First-principles data

* Ba4BiI5 (space group Immm), +2.25% shear strain between [010] and [001]: GW (G0W0 from r²SCAN) calculated smallest direct gap 2.465 eV
* Co$_4$Ir$_2$TaV$_3$ (space group Cmmm, No. 65): r2SCAN meta-GGA density of states within about 0.4 eV of the Fermi level 0.902 states/eV per atom